1. Fe9PtPd2 (Cmmm), +3.6% shear strain between [100] and [010]: DFT-PBEsol density of states within about 0.4 eV of the Fermi energy 1.121 states/eV per atom, spin polarisation of the electronic states near the Fermi level -45.46 %, maximum local spin moment 2.656 Bohr magnetons, elastic strain energy 0.944 meV atom⁻¹, shear stress component 0.567 GPa
2. monoclinic VHf2TiO8 (P2): RPBE (remark: doubtful: the average over energy may be far from the value at the Fermi level itself, and can even change the other way) density of states within about 0.4 eV of the Fermi energy 0.266 states/eV per atom, spin polarisation of the electronic states near the Fermi level 99.22 %
3. Ba2YCu3O8 (P4/mmm), -3% biaxial strain in the (001) plane: WC (remark: doubtful) density of states within about 0.4 eV of the Fermi energy 0.478 states/eV per atom
4. trigonal In3NAsSb (P3m1), at 0.5 GPa: revPBE+D3(BJ) density of states within about 0.4 eV of the Fermi energy 0.143 states/eV per atom
5. orthorhombic Sn6Ni3Co3Mg (Cmm2), +1.6% biaxial strain in the (001) plane: DFT-PBE density of states within about 0.4 eV of the Fermi energy 0.594 states/eV per atom, spin polarisation of the electronic states near the Fermi level -9.28 %, maximum local spin moment 0.683 Bohr magnetons
6. trigonal In6Sb5N (P31m): DFT (LDA) density of states within about 0.4 eV of the Fermi energy 0.106 states/eV per atom
7. Si6C4SnGe (P1), +0.5% biaxial strain in the (001) plane: DFT-PBEsol (remark: doubtful: it relaxed to a cell whose proportions differ from the given one's by over 8%) density of states within about 0.4 eV of the Fermi energy 0.204 states/eV per atom, elastic strain energy 0.578 meV atom⁻¹, mean biaxial stress (tension positive) 1.337 GPa
8. monoclinic Ge7C (C2/m), +1.5% biaxial strain in the (001) plane: optB88-vdW density of states within about 0.4 eV of the Fermi energy 0.127 states/eV per atom
9. tetragonal Nb3Zr3C2N4 (P4mm), +3% biaxial strain in the (001) plane: DFT-PBE density of states within about 0.4 eV of the Fermi energy 0.389 states/eV per atom, mean biaxial stress (tension positive) 16.29 GPa
10. orthorhombic Nb2HfPb3O9 (Cmmm), +2% biaxial strain in the (100) plane: DFT-PBE density of states within about 0.4 eV of the Fermi energy 0.309 states/eV per atom
11. orthorhombic ordered Ni2Ge0.25Si0.75 (Imm2), at 2 GPa: DFT-PBEsol density of states within about 0.4 eV of the Fermi energy 0.503 states/eV per atom
12. TaSi3C4 (P3m1): DFT (r2SCAN) density of states within about 0.4 eV of the Fermi energy 0.133 states/eV per atom
13. Ga3P2Sb (P2/m): DFT-PBEsol density of states within about 0.4 eV of the Fermi energy 0.465 states/eV per atom
14. orthorhombic NbZr2HfO8 (Amm2): DFT (r2SCAN) (remark: doubtful: a missing or small moment may come from starting with too little spin, or none) density of states within about 0.4 eV of the Fermi energy 0.297 states/eV per atom
15. TaHfC2 (P-6), on the lattice of TaNbC2: DFT-PBE density of states within about 0.4 eV of the Fermi energy 0.514 states/eV per atom
16. Sn4S5SeTe2 (Cm), +4.5% biaxial strain in the (010) plane, other dimensions held: DFT-PBE (remark: doubtful: the average over energy may be far from the value at the Fermi level itself, and can even change the other way) density of states within about 0.4 eV of the Fermi energy 0.204 states/eV per atom